InBa2PO6 [Fm-3m, cubic] (constrained to the Ba2InSbO6 lattice) was studied in PBEsol, where its computed band gap equals 0.00 eV.

ZnMgTe2 [I-42d, tetragonal] (+0.5% biaxial strain parallel to (110)) was studied in r²SCAN, where its volume equals 31.3 Å³/atom.